First-principles data

Na2CuAgCo4O8 [P-1] by PBEsol (remark: doubtful: it relaxed to a cell whose proportions differ from the given one's by over 8%) -> electron band mass 0.84 mₑ